[HSE06 hybrid DFT] PBr7 [Pnma], (011) surface, ending in Br over 2 Br, from the bulk band edges: conduction band minimum below the vacuum level = 4.88 eV